First-principles data

Co2PtNi2 [R3m], (11-20) surface plane, 6.4 Å thick layer / PBE / calculated bandgap energy: 0.00 eV